Calculated properties

Q: What does r2SCAN+rVV10 give for the etch step (*Si)2(*SiH)SiH → the surface without it + SiH2(g) (SiH2 leaving, with its neighbour's H) on hydrogen-passivated Si(100)-2×1 surface with one hydrogen atom on each dimer atom (cell area 1.18 nm²) (remark: the saddle covers only part of the step)?
A: The Si-H distance at the transition state (a bond that the reaction forms) is 1.60 Å, the Si-H distance at the transition state (a bond that the reaction breaks) is 2.13 Å, the Si-Si distance at the transition state (a bond that the reaction breaks, shortest of 3) is 2.36 Å, the Si-Si distance at the transition state (a bond that the reaction breaks, longest of 3) is 2.46 Å and the lower bound on the transition state's imaginary frequency is 483 cm-1.